Simulation summary

| compound | case | method | remark | result |
|---|---|---|---|---|
| non-crystalline In–Ga–Zn oxide with [In]:[Ga]:[Zn] = 1:1:2 | Ga atom (neighbours O at 1.80, 1.84 and 1.86 Å; H at 1.60 Å; nearest metal In at 2.83 Å; 1.6 Å from the defect) at an O vacancy holding one H (charge +1; as H on metal; the missing O was bonded to 2 Ga and 1 Zn; nearest metals Ga at 1.7 Å, Ga at 1.9 Å, Zn at 2.0 Å, In at 3.2 Å and Zn at 3.4 Å) | DFT-r2SCAN | such values missed their lab check; a learned potential made the glass | quadrupole coupling C_Q of ⁷¹Ga 13.9 MHz; field-gradient asymmetry η 0.34 |
| a-InGaZnO4 (cooling rate 3 K/ps) | Ga atom (bonded to 4 O at 1.80 to 1.94 Å), undefected host, quenched structure no. 2 | HSE06 on r2SCAN geometries | such values missed their lab check; a learned potential made the glass | quadrupole coupling C_Q of ⁷¹Ga 19.5 MHz |
| amorphous In-Ga-Zn oxide (In:Ga:Zn = 1:1:4) | Ga atom (bonded to 4 O; 3.32 Å from the defect) at interstitial H (charge -1; as H on metal; nearest metals Zn at 1.6 Å, Zn at 1.9 Å, Zn at 2.6 Å, Zn at 2.8 Å and Zn at 2.9 Å) | DFT-r2SCAN | such values missed their lab check; a learned potential made the glass; usually not the lowest form at this charge; includes a lasting rearrangement of the glass | quadrupole coupling C_Q of ⁷¹Ga 23.4 MHz; field-gradient asymmetry η 0.59 |
| amorphous In-Ga oxide (In:Ga = 1:5) | Ga atom (bonded to 5 O; 3.15 Å from the defect) at an O vacancy holding two H (charge 0; as two H on metals; the missing O was bonded to 1 In and 3 Ga; nearest metals Ga at 2.1 Å, Ga at 2.1 Å, In at 2.3 Å, Ga at 2.8 Å and In at 3.5 Å) | HSE06 on r2SCAN geometries | such values missed their lab check; a learned potential made the glass | quadrupole coupling C_Q of ⁷¹Ga 11.6 MHz |
| amorphous In-Ga-Zn oxide (In:Ga:Zn = 3:1:1) | Ga atom (bonded to 4 O; 3.86 Å from the defect) at an O vacancy holding one H (charge -1; as H on metal; the missing O was bonded to 3 In and 1 Ga; nearest metals Ga at 1.4 Å, In at 2.0 Å, In at 2.5 Å, In at 3.6 Å and Ga at 3.9 Å) | HSE06 on r2SCAN geometries | such values missed their lab check; a learned potential made the glass; metals trap two of the electrons, and in HSE06 such forms are almost never as stable as charge +1 | quadrupole coupling C_Q of ⁷¹Ga 9.7 MHz |
| amorphous In-Ga-Zn oxide (In:Ga:Zn = 4:2:3) | Ga atom (bonded to 4 O; 3.61 Å from the defect) at interstitial H (charge -1; as H on metal; nearest metals Zn at 1.7 Å, In at 2.0 Å, Zn at 2.4 Å, Ga at 3.2 Å and In at 3.2 Å) | LAK on r2SCAN geometries | such values missed their lab check; a learned potential made the glass; usually not the lowest form at this charge | quadrupole coupling C_Q of ⁷¹Ga 15.8 MHz |
| non-crystalline In–Ga–Zn oxide with [In]:[Ga]:[Zn] = 1:3:2 | Ga atom (bonded to 4 O; 3.15 Å from the defect) at an O vacancy holding two H (charge 0; as two H on metals; the missing O was bonded to 2 Ga and 1 Zn; nearest metals Ga at 1.9 Å, Ga at 2.0 Å, Zn at 2.2 Å, Ga at 3.1 Å and Ga at 3.2 Å) | LAK on r2SCAN geometries | such values missed their lab check; a learned potential made the glass | quadrupole coupling C_Q of ⁷¹Ga -8.9 MHz |
| amorphous gallium zinc oxide with an atomic Ga:Zn ratio of 5:1 | Ga atom (bonded to 5 O; to 4 O without the defect; 2.41 Å from the defect) at interstitial H (charge -1; as a hydroxyl; nearest metals Ga at 2.3 Å, Ga at 2.4 Å, Ga at 2.4 Å, Ga at 2.9 Å and Ga at 3.0 Å) | LAK on r2SCAN geometries | such values missed their lab check; a learned potential made the glass; metals trap two of the electrons, and in HSE06 such forms are almost never as stable as charge +1 | quadrupole coupling C_Q of ⁷¹Ga 9.2 MHz |
| amorphous gallium zinc oxide with an atomic Ga:Zn ratio of 1:1 | Ga atom (bonded to 4 O; 2.84 Å from the defect) at interstitial H (charge -1; as a hydroxyl; nearest metals Ga at 2.4 Å, Zn at 2.4 Å, Ga at 2.7 Å, Ga at 2.8 Å and Ga at 2.8 Å) | LAK on r2SCAN geometries | such values missed their lab check; a learned potential made the glass; metals trap two of the electrons, and in HSE06 such forms are almost never as stable as charge +1; includes a lasting rearrangement of the glass; the sign means little, as η is near 1 | quadrupole coupling C_Q of ⁷¹Ga -9.8 MHz |
| amorphous gallium zinc oxide with an atomic Ga:Zn ratio of 2:1 | Ga atom (bonded to 4 O; 3.34 Å from the defect) at an O vacancy holding one H (charge -1; as H on metal; the missing O was bonded to 3 Ga; nearest metals Ga at 1.4 Å, Ga at 1.6 Å, Ga at 2.2 Å, Ga at 3.4 Å and Zn at 3.4 Å) | DFT-r2SCAN | such values missed their lab check; a learned potential made the glass; metals trap two of the electrons, and in HSE06 such forms are almost never as stable as charge +1 | quadrupole coupling C_Q of ⁷¹Ga -24.0 MHz; field-gradient asymmetry η 0.81 |
| amorphous indium gallium oxide with an atomic In:Ga ratio of 3:1 | Ga atom (bonded to 4 O at 1.80 to 1.92 Å) (the lower in coupling of 2 such), undefected host, quenched structure no. 3 | HSE06 on r2SCAN geometries | such values missed their lab check; a learned potential made the glass | quadrupole coupling C_Q of ⁷¹Ga -25.9 MHz |
| non-crystalline In–Ga–Zn oxide with [In]:[Ga]:[Zn] = 2:3:1 | Ga atom (neighbours O at 1.81, 1.82, 1.86 and 2.00 Å; nearest metal Ga at 3.14 Å; 2.42 Å from the defect) at interstitial H (charge +1; as a hydroxyl; nearest metals Ga at 2.4 Å, Zn at 2.8 Å, In at 2.8 Å, In at 3.4 Å and In at 3.5 Å) | LAK on r2SCAN geometries | such values missed their lab check; a learned potential made the glass | quadrupole coupling C_Q of ⁷¹Ga 25.4 MHz; field-gradient asymmetry η 0.14 |